Sr₂AuGe₃ (P6/mmm)
functional: r2SCAN, with independent particles
k (film, λ = 365 nm): 2.30
film refractive index at 365 nm: 2.67

ε-TiO
functional: r2SCAN+U, with independent particles
k (film, λ = 365 nm): 2.63
film refractive index at 365 nm: 2.06

Li₃AgPb₂Te₄ (P3m1)
functional: r2SCAN+rVV10 with the gap of HSE06, with independent particles
k (film, λ = 365 nm): 3.38
film refractive index at 365 nm: 3.44

LiBaSb (P63/mmc)
functional: r2SCAN with the gap of HSE06, with independent particles
k (film, λ = 365 nm): 1.55
film refractive index at 365 nm: 2.40

W2ReC3 (P63/mmc)
functional: r2SCAN, with independent particles
k (film, λ = 365 nm): 2.29
film refractive index at 365 nm: 3.28

W₁₂Si₂₃Bi₄As (I4/mmm)
functional: r2SCAN, with independent particles
k (film, λ = 365 nm): 2.31
film refractive index at 365 nm: 3.74

BaZnSi (P4/nmm)
functional: r2SCAN, with independent particles
k (film, λ = 365 nm): 2.90
film refractive index at 365 nm: 2.57

TaNbMoSi₆ (C222)
functional: r2SCAN, with independent particles
k (film, λ = 365 nm): 2.48
film refractive index at 365 nm: 4.03

Hf₅Ge₃N (P6₃/mcm)
functional: r2SCAN, with independent particles
k (film, λ = 365 nm): 2.54
film refractive index at 365 nm: 3.04

hexagonal NbB₂
functional: r2SCAN, with independent particles
k (film, λ = 365 nm): 1.83
film refractive index at 365 nm: 1.79

LiIn₃AlGeSb₃ (Cm)
functional: r2SCAN with the gap of HSE06, with independent particles
k (film, λ = 365 nm): 2.38
film refractive index at 365 nm: 4.11

Zr2AlN (P63/mmc)
functional: r2SCAN, with independent particles
k (film, λ = 365 nm): 2.62
film refractive index at 365 nm: 1.98